When a copper atom occupying a gold lattice site (Cu_Au) in PdAuSn [I4mm] (substitution level 1/9) is calculated with r2SCAN, the substitution energy is 0.16 eV.

We ran HSE06 on an iron atom occupying a chromium lattice site (Fe_Cr) (site 1 of 2) in CaCrF5 [C2/m] (substitution level 1/4) (remark: doubtful: it includes the strain energy of another functional's geometry) and found that its substitution energy is 1.63 eV.

We ran HSE06+D3(BJ) on Ru substituting for Ga in beta-GaSe [P63/mmc] (1 in 16) (remark: doubtful: it includes the strain energy of another functional's geometry) and found that its substitution energy is 2.74 eV.

We ran BEEF-vdW on a cobalt atom occupying a nickel lattice site (Co_Ni) in Ca2Rh3Ni [R-3m] (substitution level 1/4) (remark: doubtful: it includes the strain energy of another functional's geometry) and found that its substitution energy is 0.54 eV.

We ran r2SCAN on a lanthanum atom occupying a molybdenum lattice site (La_Mo) in MoP [P3m1] (substitution level 1/18) (remark: doubtful) and found that its substitution energy is 2.55 eV.

When a silver atom occupying a molybdenum lattice site (Ag_Mo) in Nb2TiMoC4 [I-4m2] (substitution level 1/4) is calculated with HSE06 (remark: doubtful: it includes the strain energy of another functional's geometry), the substitution energy is 5.24 eV.

When an antimony atom occupying a lead lattice site (Sb_Pb) in Sc5Pb3 [P6_3/mcm] (substitution level 1/12) is calculated with r2SCAN, the substitution energy is -0.91 eV.

When a mercury atom occupying an aluminum lattice site (Hg_Al) in PtPdAl [Pnma] (substitution level 1/8) is calculated with HSE06, the substitution energy is 2.79 eV.

We ran HSE06 on Cu substituting for Au in AuAg2 [Immm] (1 in 9) and found that its substitution energy is 0.37 eV.

We ran r2SCAN on a titanium atom occupying a niobium lattice site (Ti_Nb) in NbRh2Pt [P4/mmm] (substitution level 1/8) and found that its substitution energy is -0.81 eV.

We ran PBEsol on a germanium atom occupying a silicon lattice site (Ge_Si) in Cu5Si [Cm] (substitution level 1/6) and found that its substitution energy is 0.44 eV.

When a boron atom occupying a carbon lattice site (B_C) (next to 3 Si and 1 Ti) in NbTi2SiC4 [P3m1] (substitution level 1/16) is calculated with PBEsol, the substitution energy is 0.89 eV.

When an iridium atom occupying a platinum lattice site (Ir_Pt) in SrMg2Pt [R3m] (substitution level 1/8) is calculated with HSE06, the substitution energy is 1.28 eV.

We ran PET-MAD-S 1.6 (machine-learned potential) on a copper atom occupying a gold lattice site (Cu_Au) in HfAuN [R-3m] (substitution level 1/8) and found that its substitution energy is 0.88 eV.

We ran HSE06 on a ruthenium atom occupying an indium lattice site (Ru_In) in PdIn [Pm-3m] (substitution level 1/16) and found that its substitution energy is 2.42 eV.

We ran SOGGA on a germanium atom occupying an aluminum lattice site (Ge_Al) (site 2 of 3) in ScGa3Al3N7 [Cm] (substitution level 1/9) (remark: doubtful: it includes the strain energy of another functional's geometry) and found that its substitution energy is 3.38 eV.

We ran PBEsol on a tin atom occupying a niobium lattice site (Sn_Nb) (site 1 of 3) in Nb6CN5 [P-6m2] (substitution level 1/24) and found that its substitution energy is 5.03 eV.

We ran PET-OMat-S (machine-learned potential) on silver on a lattice site (Ag_Si) in Si [Ia-3] (substitution level 1/64) and found that its substitution energy is 1.35 eV.

We ran mBEEF on an indium atom occupying a gallium lattice site (In_Ga) in Mg2Ir5GaB2 [P4/mbm] (substitution level 1/4) (remark: doubtful: it includes the strain energy of another functional's geometry) and found that its substitution energy is 1.66 eV.

We ran SevenNet-l3i5 (machine-learned potential) on an iron atom occupying an aluminum lattice site (Fe_Al) in L21-TiNi2Al (substitution level 1/8) and found that its substitution energy is 1.70 eV.

We ran r²SCAN+D3(BJ)-ATM on Ga substituting for Al (next to 12 Ti) in Ti8Al3 [C2/m] (1 in 9) and found that its substitution energy is -0.31 eV.

We ran r²SCAN+D3(BJ)-ATM on an antimony atom occupying a tellurium lattice site (Sb_Te) (site 1 of 5) in Cd5ZnSeTe5 [Cm] (substitution level 1/15) and found that its substitution energy is 1.76 eV.

We ran HSE06 on Pt substituting for Pd (next to 2 Cu, 3 In and 7 Pd) in Pd4CuIn [C2/m] (1 in 24) and found that its substitution energy is 0.19 eV.

We ran PBEsol on a sulfur atom occupying a fluorine lattice site (S_F) in elpasolite Rb2NaTiF6 (substitution level 1/24) and found that its substitution energy is 2.87 eV.